When an isolated pair of neutral P and Zr atoms (lowest electronic state found, spin-unrestricted) is calculated with scalar-relativistic LDA (remark: unlike r2SCAN's), the N↑ − N↓ at 1 Å separation is 1, the N↑ − N↓ at 1.3 Å separation is 1, the N↑ − N↓ at 1.4 Å separation is 1 and the N↑ − N↓ at 1.5 Å separation is 1.
We ran scalar-relativistic MP2 on an isolated neutral Rh–In atom pair (lowest-energy spin-unrestricted solution found) (remark: unlike r2SCAN's) and found that its N↑ − N↓ at 1 Å separation is 0.00 and its N↑ − N↓ at 1.2 Å separation is 0.00.